DFT results

Within HSE12, the neutral point defect V<sub>C</sub> (site 1 of 2) in C<sub>3</sub>P<sub>2</sub>Ti<sub>5</sub> (R-3m, No. 166) (periodic cell with 40 atoms) is found to have an electronic density of states near the Fermi level (within about 0.4 eV) of 0.284 states/eV per atom.

As<sub>4</sub>CdIn<sub>4</sub>Se (R3m, No. 160) was studied in r2SCAN+rVV10, where its ΔH<sub>f</sub> equals -0.42 eV per atom.

The neutral point defect I<sub>Tl</sub> in I<sub>4</sub>MoOTl (P1, No. 1) (periodic cell with 28 atoms) was studied in LDA (remark: not the ground state; doubtful: the moment doesn't fit the electron count, so bands are partly filled on this k-mesh), where its total magnetic moment per cell equals 1.77 μB and its largest single-site spin moment (m<sub>max</sub>) equals 0.586 μB.

C<sub>2</sub>N<sub>2</sub>Nb<sub>3</sub>Ti (I4/mmm, No. 139) was studied in r²SCAN, where its unit-cell parameter a equals 4.410 Å, its c lattice constant equals 8.814 Å, its crystal density equals 7.336 g/cm³, its average nearest-neighbor distance ⟨d<sub>NN</sub>⟩ equals 2.184 Å and its minimum distance between any two atoms equals 2.151 Å.

a B<sub>2</sub>CrW(110) slab (I4<sub>1</sub>md, No. 109) (6.4-Å-thick slab) was studied in r²SCAN, where its surface energy σ equals 2.76 J/m².

Cu substituting for V in Ta2VO6 (P42/mnm) (1 in 4) was studied in r²SCAN (remark: not the ground state), where its total magnetic moment per cell equals 8 μB and its largest single-site spin moment (m<sub>max</sub>) equals 2.068 μB.

Within HSE, the point defect Ti<sub>Zr</sub> (7-fold site) in Ge<sub>4</sub>Zr<sub>5</sub> (P6<sub>3</sub>/mcm, No. 193) (substitution level 1/20) (remark: doubtful: it includes the strain energy of another functional's geometry) is found to have a substitution energy E<sub>sub</sub> of 0.69 eV.

ordered ZrAgSi<sub>0.75</sub>Ge<sub>1.25</sub> (I4mm, No. 107) was studied in SOGGA (remark: doubtful: it includes the strain energy of another functional's geometry), where its ΔH<sub>f</sub> equals -0.50 eV per atom.

The (101) surface of FeSn4 (P4/mcc) (4.2 Å film) was studied in MACE-MPA-0 (machine-learned potential), where its surface energy σ equals 0.47 J/m².

a CGaTi<sub>3</sub>(101) slab (P4/mbm, No. 127) (11.8-Å-thick slab) was studied in r²SCAN, where its work function equals 3.38 eV.

The neutral point defect V<sub>N</sub> (site 3 of 3) in N<sub>6</sub>Nb<sub>5</sub>Zr (P-6m2, No. 187) (periodic cell with 48 atoms) was studied in r²SCAN, where its electronic density of states near the Fermi level (within about 0.4 eV) equals 0.300 states/eV per atom.

BaPtSi3 (I4mm) was studied in GGA-PBEsol, where its mean atomic volume equals 19.2 Å³ per atom.

ordered ZnSe<sub>0.5</sub>Te<sub>0.5</sub> (I-42d, No. 122) was studied in N12-SX, where its calculated minimum direct band gap equals 2.163 eV and its reciprocal of the direction-averaged inverse hole effective mass equals 0.320 m_0. When ZnSe0.5Te0.5 (alloy, F-43m) is measured, the band gap is 2.3 eV.

HfSe<sub>3</sub> (P2<sub>1</sub>/m, No. 11) was studied in r2SCAN+rVV10, where its calculated widest gap in the density of states around E<sub>F</sub> equals 0.512 eV and its calculated electronic gap between occupied and empty levels equals 0.512 eV. In experiments on HfSe3 (P21/m), the optical gap is 1.02 eV (ZrSe3 type, diffuse reflectance spectroscopy).

Within r²SCAN, the (010) surface of Zr3Zn4In2 (C2/m) (8.8 Å film) is found to have an average nearest-neighbor distance ⟨d<sub>NN</sub>⟩ of 2.698 Å, a vertical distance between the film's topmost and bottommost nuclei of 7.266 Å and a minimum distance between any two atoms of 2.434 Å.

Within PET-MAD-S 1.6 (machine-learned potential), AsCaSe<sub>3</sub> (P1, No. 1) is found to have a ΔH<sub>f</sub> of -0.90 eV per atom.

Cu substituting for Zn in Zn4B6O13 (I-43m) (1 in 8) was studied in r²SCAN, where its unit-cell parameter a equals 7.461 Å, its ⟨d⟩ from the doped site to its 4 NNs equals 1.972 Å and its relative change in volume per atom equals -0.071 %.

A (100) film of In<sub>3</sub>MgY<sub>4</sub> (thickness ≈ 10 Å, indexed as {110} in the underlying cubic cell, Pb substituted for the outermost In) was studied in HSE, where its electronic density of states near the Fermi level (within about 0.2 eV) equals 0.537 states/eV per atom.

Within r²SCAN, Mg3CdAsSe2I (P1) is found to have a ΔH<sub>f</sub> of -1.02 eV per atom.

Within r²SCAN, MnAu12Ag3 (P4/mmm) (remark: doubtful) is found to have an electronic density of states near the Fermi level (within about 0.4 eV) of 0.316 states/eV per atom.

an Al<sub>5</sub>CoCu<sub>2</sub>Ru(010) slab (Imm2, No. 44) (6.2-Å-thick slab) was studied in PET-OMat-S (machine-learned potential), where its surface energy σ equals 1.07 J/m².

Within rev-vdW-DF2, the (001) surface of Li2O (Pnma) (14.6 Å film) is found to have a CBM depth below vacuum of 1.51 eV.

A neutral Zn vacancy in BaZnO2 (Cmcm) (32-atom cell) was studied in r²SCAN, where its total magnetic moment per cell equals 2 μB and its largest single-site spin moment (m<sub>max</sub>) equals 0.263 μB.

Within GGA-PBEsol, a neutral Ba vacancy in Ba2Zr3O8 (C2/m) (26-atom cell, from the pure elements) (remark: doubtful: the cell isn't fully relaxed) is found to have a formation enthalpy of 9.76 eV.